| Formula | Space group | Theory | Result |
|---|---|---|---|
| Sm2ErGa2(101) | No. 127 | DFT (r2SCAN) | surface energy 1.30 J m-2 |
| Al3BN4 | No. 8 | DFT (r2SCAN) | formation energy -1.31 eV per atom |